[RPBE//rev-vdW-DF2] (CH₃)₃CNH₂* → CH₃C(CH₂)(CH₃)NH₂* + H* on ethylbenzene-precovered Ru(0001) (1.3 molecules/nm²), 1.59 nm² cell, PhEt: ethylbenzene (remark: the clean surface's cell may differ in width): transition-state energy relative to that on the clean surface, both referenced to the gas phase = 0.56 eV
[RPBE//rev-vdW-DF2] the reaction CH3CH2OH* → CH3CH2O* + H* on Mo(110) precovered with 8.9 Cl per nm², 1.12 nm² cell (remark: it binds differently on the clean surface): transition-state energy relative to that on the clean surface, both referenced to the gas phase = 1.75 eV
[rev-vdW-DF2] reaction Rh(EtCp)(cod)* → Rh(cod)* + (EtCp)* on Rh(211) precovered with 7.9 NH per nm², 1.78 nm² cell, cod: 1,5-cyclooctadiene (remark: this method missed its lab check on clean surfaces' barriers; the clean surface was searched harder than the layer; only an estimate, as no saddle converged; it binds differently on the clean surface): transition-state energy relative to that on the clean surface, both referenced to the gas phase = 2.91 eV